Simulation summary

Crystal  Symmetry  Case  Method  Near-Fermi-level density of states (DOS, window half-width ≈ 0.4 eV) [states/eV per atom]
Zr4N3  R3m  neutral N vacancy (site 1 of 3), 28-atom cell  DFT-r2SCAN  0.482